{"compound": "silicon", "system": "In_Si-Sb_Si complex, most stable geometry for each charge state", "method": "r²SCAN", "Ω_rel at q = 0 [Å^3]": 22.8, "strain derivative of the formation energy in charge state 0 under tensile biaxial strain in the (001) plane [meV/%]": -175, "dE_f/dε for uniaxial stress ∥ [110] (ε > 0 in tension, q = 0, min. over orientations) [meV/%]": -87, "highest slope of formation energy vs. tensile strain among defect orientations, uniaxial stress along [110], charge 0 [meV/%]": -77}
{"compound": "alpha-alumina", "space_group": "#167", "system": "Hf_Al-Mg_Al complex, most stable geometry for each charge state", "method": "HSE", "remark": "not checked against measurements", "relaxation volume in charge state -1 with the Fermi level at the valence band maximum [Å^3]": 16.2, "relaxation volume for q = -1, E_F at the CBM [Å^3]": 8.0}
{"compound": "zircon-type hafnium silicate", "system": "Co_i center, at the energy minimum of the migration path", "method": "r²SCAN", "remark": "a rival form or path lies close; not checked against measurements", "Ω_rel at q = 0 [Å^3]": 7.0}
{"compound": "4H-silicon carbide", "system": "Si_C-Si_C complex, most stable geometry for each charge state", "method": "DD-r2SCAN", "remark": "not checked against measurements", "relaxation volume in charge state +1 with the Fermi level at the valence band maximum [Å^3]": 29.0, "relaxation volume for q = +1, E_F at the CBM [Å^3]": 29.4, "formation energy shift per percent of tensile biaxial (001) strain, q = +1, at E_F = E_V [meV/%]": -703, "minimum ∂E_form/∂ε over orientations, uniaxial tension along [100] with lateral relaxation, charge state +1, Fermi level at E_v [meV/%]": -344, "upper limit over orientations of the formation energy vs. tensile strain slope, uniaxial stress along [100], charge +1, Fermi energy at the valence band edge [meV/%]": -154}
{"compound": "C", "space_group": "Fd-3m", "system": "Be on C's site next to Mg on C's site, in its lowest form at each charge", "method": "DD-r2SCAN", "relaxation volume in charge state -2 with the Fermi level at the valence band maximum [Å^3]": 11.2, "relaxation volume for q = -2, E_F at the CBM [Å^3]": 9.5, "formation energy shift per percent of tensile biaxial (001) strain, q = -2, at E_F = E_V [meV/%]": -588, "minimum ∂E_form/∂ε over orientations, uniaxial tension along [110] with lateral relaxation, charge state -2, Fermi level at E_v [meV/%]": -372, "upper limit over orientations of the formation energy vs. tensile strain slope, uniaxial stress along [110], charge -2, Fermi energy at the valence band edge [meV/%]": -210}
{"compound": "alpha-calcium fluoride", "system": "Sn_i center, at the energy minimum of the migration path", "method": "r²SCAN", "remark": "depends on the cell's size; a rival form or path lies close; not checked against measurements", "Ω_rel at q = 0 [Å^3]": 32.5}
{"compound": "sinoite (disilicon dinitride oxide)", "system": "N_O-O_N complex, most stable geometry for each charge state", "method": "HSE", "remark": "not checked against measurements", "relaxation volume in charge state -2 with the Fermi level at the valence band maximum [Å^3]": 1.1, "relaxation volume for q = -2, E_F at the CBM [Å^3]": -17.4, "formation energy shift per percent of tensile biaxial (001) strain, q = -2, at E_F = E_V [meV/%]": 64, "linear coefficient of E_f(ε) for uniaxial stress in the [100] direction, ε > 0 in tension, charge state -2, ε_F at the VBM [meV/%]": 49}
{"compound": "wurtzite BeO", "space_group": "P63mc", "system": "S on O's site next to a vacancy of O, in the lowest form on its migration path", "method": "HSE", "remark": "a rival form or path lies close; not checked against measurements", "relaxation volume in charge state +2 with the Fermi level at the valence band maximum [Å^3]": 17.4, "relaxation volume for q = +2, E_F at the CBM [Å^3]": 33.4}